Formula & System & Method & Remark & Result \\
\hline
Si(100)-(2×1), with one H on each dimer atom & etch step (*Si)Si(OH)3 + H2O2(g) → *Si(OH) + Si(OH)4(g) (H2O2 breaking the last Si-Si back bond; once the site has reacted with 2 H2O), 1.18 nm² cell & RPBE//r2SCAN+rVV10 & r2SCAN+rVV10 missed its lab check on barriers; a lower path may exist & intrinsic activation energy (relative to the adsorbed reactant) 1.03 eV; TS energy relative to separated reactants 0.91 eV; reverse barrier from the adsorbed products 6.12 eV \\
Si₀.₅Ge₀.₅(100)-p(2×2) (bare surface, buckled dimers) & reaction SiH2Cl2 → SiH2Cl* + Cl*, slab cell with a surface area of 1.22 nm² & rev-vdW-DF2//r2SCAN+rVV10 & r2SCAN+rVV10 missed its lab check on barriers; a lower path may exist; a lower, reacted state exists; one random arrangement of the alloy & E_a from the adsorbed state 0.20 eV \\
methylated amorphous SiO2 (a model of SiOCH), with 2.8 Si-CH3 and 1.4 OH per nm² & reaction O-H* + HfCp2Me2 → O-Hf(C5H5)Me2* + CpH (HfCp2Me2 = bis(cyclopentadienyl)dimethylhafnium), 1.45 nm² cell & HSE06-D3(BJ)//r2SCAN+rVV10 & r2SCAN+rVV10 missed its lab check on barriers; one patch of a glass that a learned potential made; the slab may have a lower form & E_a from the adsorbed state 1.22 eV; TS energy relative to separated reactants 0.35 eV \\
clean Si(001)-2×1, with one C atom in the nearest like top site that isn't bonded to the site & reaction PH3(g) → PH2* + H* (dissociative adsorption) at the two atoms of one dimer (bare Si and bare Si), 2.36 nm² cell & r2SCAN+rVV10 & this method missed its lab check on barriers & activation barrier from the adsorbed state 0.68 eV; transition state energy with respect to the isolated reactants -0.58 eV; reverse activation energy 1.83 eV \\
H-passivated Ge(110) & reaction SiH2Cl2(g) + H* → SiHCl2* + H2(g) (exchange with a surface group; the two bonds swap partners) at a surface Ge atom, lateral cell area of 1.36 nm² & ωB97M-V//r2SCAN+rVV10 & not checked against measurements & activation barrier from the adsorbed state 2.51 eV; transition state energy with respect to the isolated reactants 2.23 eV; reverse barrier from the adsorbed products 2.61 eV; energetic span δE, max(E_j − E_i) with state j after state i, desorption included 2.51 eV \\
bare Mo(110) & reaction Br* + H* → HBr (ligand's removal by adsorbed hydrogen; following HBr → Br* + H*), 1.12 nm² cell & r2SCAN+rVV10 & not checked against measurements; no saddle was found & E_act 3.35 eV \\
β-Si₃N₄(0001) with 6.0 OH/nm² and 6.0 NH/nm² & reaction O-H* + MoO2Br2 → O-MoO2Br* + HBr, slab cell with a surface area of 1.50 nm² & r2SCAN+rVV10 & this method missed its lab check on barriers; the slab has a lower form & E_a from the adsorbed state 1.02 eV; TS energy relative to separated reactants 0.20 eV \\
H-covered GaN(0001) & reaction NH3(g) + H* → NH2* + H2(g) (exchange with a surface group; the molecule's H atom bonds to the surface group's H atom, and the rest of the molecule stays on the surface) at a surface Ga atom, H on three top atoms in four, 1.05 nm² cell & ωB97M-V//r2SCAN+rVV10 & not checked against measurements & activation barrier from the adsorbed state 1.77 eV; transition state energy with respect to the isolated reactants -0.25 eV; reverse barrier from the adsorbed products 0.40 eV \\
a-TiO₂ (4.1 OH/nm²) & reaction Hf(NO3)4 → Hf(NO3)3* + NO3*, slab cell with a surface area of 1.46 nm² & rev-vdW-DF2//r2SCAN+rVV10 & r2SCAN+rVV10 missed its lab check on barriers; a lower path may exist; one patch of a glass that a learned potential made & E_a from the adsorbed state 0.73 eV; TS energy relative to separated reactants -0.70 eV \\
clean GaAs(001)-c(4×4)β & reaction Si2H6(g) → SiH3* + SiH3* (dissociative adsorption) at the two atoms of one dimer (bare As and bare As), the dimer is the middle one of its block, 1.28 nm² cell & rev-vdW-DF2//r2SCAN+rVV10 & r2SCAN+rVV10 missed its lab check on barriers & activation barrier from the adsorbed state 1.71 eV; transition state energy with respect to the isolated reactants 1.39 eV; maximum uphill energy along the reaction pathway, from any state to any later one 1.71 eV \\
monoclinic HfO₂(001) after amination to coverages of 3.8 nm⁻² bridging NH₂ and 3.8 nm⁻² bridging OH & reaction NH2* + aniline → NHPh* + NH3, slab cell with a surface area of 1.06 nm² & rev-vdW-DF2//r2SCAN+rVV10 & r2SCAN+rVV10 missed its lab check on barriers; the slab has a lower form & E_a from the adsorbed state 0.85 eV; TS energy relative to separated reactants 0.03 eV \\
a-Al₂O₃ (7.2 OH/nm²) & reaction HfCp(OMe)3 → Hf(C5H5)(OMe)2* + OMe* (HfCp(OMe)3 = (cyclopentadienyl)trimethoxohafnium), slab cell with a surface area of 1.11 nm² & rev-vdW-DF2//r2SCAN+rVV10 & r2SCAN+rVV10 missed its lab check on barriers; a lower path may exist; crowded by its periodic images; one patch of a glass that a learned potential made; the slab has a lower form & E_a from the adsorbed state 0.63 eV; TS energy relative to separated reactants -1.00 eV \\